Calculated properties

At the r2SCAN level, Sr3Pd4Zn2 in C2/m shows a spectral extent of optical hyperbolicity of 0.00 eV and an avg. Im ε_inter for λ from 800 to 2500 nm of 28.
According to r2SCAN, CrNi₉In₂ in P4/mmm has a spectral extent of optical hyperbolicity of 0.00 eV and an avg. Im ε_inter for λ from 800 to 2500 nm of 68.
According to r2SCAN, LaAu₂Ge in P6₃/mmc has a spectral extent of optical hyperbolicity of 0.00 eV and an avg. Im ε_inter for λ from 800 to 2500 nm of 31.
At the r2SCAN level, CaBe2Ge2-type HoIr₂Si₂ shows a spectral extent of optical hyperbolicity of 0.00 eV and an avg. Im ε_inter for λ from 800 to 2500 nm of 31.
According to r2SCAN, YRh₂Zn₁₀ in Fmmm has a spectral extent of optical hyperbolicity of 0.00 eV and an avg. Im ε_inter for λ from 800 to 2500 nm of 49.
At the r2SCAN level, Ba3Au3Zn8 in Immm shows a spectral extent of optical hyperbolicity of 0.00 eV and an avg. Im ε_inter for λ from 800 to 2500 nm of 31.
According to r2SCAN, Pd₂CuBi in P4/mmm has a spectral extent of optical hyperbolicity of 0.00 eV and an avg. Im ε_inter for λ from 800 to 2500 nm of 45.
According to r2SCAN, Y₃Pd₂Sn₃ in P6̄2m has a spectral extent of optical hyperbolicity of 0.00 eV and an avg. Im ε_inter for λ from 800 to 2500 nm of 44.
According to r2SCAN, Pa2ZnAl3 in P63/mmc has a spectral extent of optical hyperbolicity of 0.00 eV and an avg. Im ε_inter for λ from 800 to 2500 nm of 69.
According to r2SCAN, Ni₄CuSb in C2/m has a spectral extent of optical hyperbolicity of 0.00 eV and an avg. Im ε_inter for λ from 800 to 2500 nm of 36.
According to r2SCAN, Ba₂Ag₅Zn₃ in P4̄m2 has a spectral extent of optical hyperbolicity of 0.00 eV and an avg. Im ε_inter for λ from 800 to 2500 nm of 42.
At the r2SCAN level, La₅RhGa₂ in Pbam shows a spectral extent of optical hyperbolicity of 0.00 eV and an avg. Im ε_inter for λ from 800 to 2500 nm of 43.
According to r2SCAN, Mg₅Au₄Sn in P4/mmm has a spectral extent of optical hyperbolicity of 0.00 eV and an avg. Im ε_inter for λ from 800 to 2500 nm of 49.
According to r2SCAN, MnFeZnGa in I4̄m2 has a spectral extent of optical hyperbolicity of 0.00 eV and an avg. Im ε_inter for λ from 800 to 2500 nm of 23.
At the r2SCAN level, La₃Nb₂P₂N₄ in I4/mmm shows a spectral extent of optical hyperbolicity of 0.42 eV and an avg. Im ε_inter for λ from 800 to 2500 nm of 3.5.
At the r2SCAN level, Ru₂GeSb in Pmc2₁ shows a spectral extent of optical hyperbolicity of 0.12 eV and an avg. Im ε_inter for λ from 800 to 2500 nm of 15.
According to r2SCAN+rVV10, La₆BiP₂Se₃ in C2/m has a spectral extent of optical hyperbolicity of 0.00 eV and an avg. Im ε_inter for λ from 800 to 2500 nm of 6.2.
At the r2SCAN level, LaGa₄ in I4/mmm shows a spectral extent of optical hyperbolicity of 0.00 eV and an avg. Im ε_inter for λ from 800 to 2500 nm of 49.
At the r2SCAN level, DyZnTl in P63/mmc shows a spectral extent of optical hyperbolicity of 0.16 eV and an avg. Im ε_inter for λ from 800 to 2500 nm of 37.
According to r2SCAN, NbCu3Zn2 in P4/mmm has a spectral extent of optical hyperbolicity of 0.00 eV and an avg. Im ε_inter for λ from 800 to 2500 nm of 41.
According to r2SCAN+rVV10, MgBi in C2/m has a spectral extent of optical hyperbolicity of 1.78 eV and an avg. Im ε_inter for λ from 800 to 2500 nm of 8.2.
At the r2SCAN level, VNi₅Zn₂ in I4/mmm shows a spectral extent of optical hyperbolicity of 0.00 eV and an avg. Im ε_inter for λ from 800 to 2500 nm of 52.
At the r2SCAN level, ordered Sr₀.₅Ca₀.₅Ga in Cmcm shows a spectral extent of optical hyperbolicity of 0.00 eV and an avg. Im ε_inter for λ from 800 to 2500 nm of 20.
According to r2SCAN, Ni₂Zn₃ in P4/mmm has a spectral extent of optical hyperbolicity of 0.00 eV and an avg. Im ε_inter for λ from 800 to 2500 nm of 36.